{"formula": "Ir₂GeAs", "sg": "Pmc2₁", "xc": "DFT-r2SCAN", "enthalpy of formation [eV/atom]": -0.3}
{"formula": "Mo₂Mn₅SiB₂", "sg": "P4/mbm", "xc": "DFT-r2SCAN", "enthalpy of formation [eV/atom]": -0.2}